Simulation summary

| Crystal | Symmetry | Theory | Remark | Result |
|---|---|---|---|---|
| Tb₂O₅C | Cmcm | hybrid DFT (HSE06) | 4f levels left out | calculated direct band gap 5.96 eV |
| tricalcium dinitride (Ca₃N₂) | C2/m | DFT (r2SCAN) | - | hole effective mass along the b axis 1.0 mₑ; hole effective mass along c 1.9 mₑ; hole effective mass perpendicular to the bc plane 12 mₑ |
| VNi2Al5 | I4/mmm | DFT (r2SCAN) | - | elastic constant C11 258 GPa; elastic constant C12 66.1 GPa; elastic constant C13 111 GPa; elastic constant C33 218 GPa; elastic constant C44 114 GPa; elastic constant C66 92.9 GPa |
| GaPdSc | P6₃/mmc | DFT (r2SCAN) | - | principal EFG component V_zz at the Sc site -0.35 ×10²¹ V/m²; Sc quadrupolar asymmetry parameter η_Q 0.00; unsigned quadrupole coupling constant (QCC) of Sc 1.89 MHz; highest ν_NQR(Sc) 0.404 MHz; principal EFG component V_zz at the Pd site 14.1 ×10²¹ V/m²; Pd quadrupolar asymmetry parameter η_Q 0.00 |
| MgSc₂ | P-3m1 | DFT (r2SCAN) | - | scandium site moment 0.43 μ_B |
| Y3MgIn2 | P4/mmm | DFT (r2SCAN) | - | ħω_p 2.77 eV; Fermi-surface rms average of v_F 3.76 ×10⁵ m/s; ρ_0λ product 26.9 ×10⁻¹⁶ Ω m²; ħω_p,min 1.85 eV; ω_p,max 3.13 eV; ρ_0λ along the best axis 21.5 ×10⁻¹⁶ Ω m² |
| IrNiHfMg | F-43m | DFT (r2SCAN) | - | hafnium 5d density of states at the Fermi energy per eV per hafnium atom 0.51; nickel 3d density of states at the Fermi energy per eV per nickel atom 0.65; iridium 5d density of states at the Fermi energy per eV per iridium atom 0.34 |
| Sr₂BaS₃ | Immm | r2SCAN+rVV10 | - | m_e* 0.43 mₑ |
| AlMnV₄ | C2/m | DFT (r2SCAN) | - | principal EFG component V_zz at the Mn site 1.86 ×10²¹ V/m²; Mn quadrupolar asymmetry parameter η_Q 0.72; unsigned quadrupole coupling constant (QCC) of Mn 14.9 MHz; highest ν_NQR(Mn) 4.12 MHz; principal EFG component V_zz at the Al site 0.51 ×10²¹ V/m²; Al quadrupolar asymmetry parameter η_Q 0.26 |
| C12H18Cl2N2PdS | P-1 | r2SCAN+rVV10 shifted to the HSE06 gap | - | lowest photon energy with direct absorption coefficient α_dir ≥ 1 μm⁻¹ 3.63 eV; calculated energy difference ΔE (absorption onset minus band gap) 0.11 eV; lowest photon energy with direct absorption coefficient α_dir ≥ 10 μm⁻¹ 3.67 eV; 589 nm absorption coefficient due to k-conserving transitions 0.00 per μm; ideal solar cell efficiency for a 0.5 μm thick absorber with direct absorption only 0.8 % |
| C₈H₆N₄O₂ | P2₁/c | r2SCAN+rVV10 | - | heat of formation -0.11 eV per atom |
| Cu₅GdBa₂S₆ | C2/m | DFT (r2SCAN) | - | density of states effective mass for electrons 1.5 mₑ; conduction-band effective DOS at 300 K 4.7e+19 cm^-3; gap to the next-higher conduction band in the same spin channel 0.26 eV; valence-band hole effective mass 1.1 mₑ; hole density-of-states effective mass 1.3 mₑ; effective DOS N_v (T = 300 K) 3.9e+19 cm^-3 |